* metacinnabar (mercuric sulfide), +1.2% strain applied along the [110] axis: r²SCAN optical reflectivity at a wavelength of 589 nm 26.20 %, 589 nm refractive index 2.924, Im(ñ) at 589 nm 0.672, 193 nm refractive index 1.805, Im(ñ) at 193 nm 1.427 [measured: unstrained HgS (F-43m): refractive index 3.37 (at 589 nm, 4-coordinate polymorph)]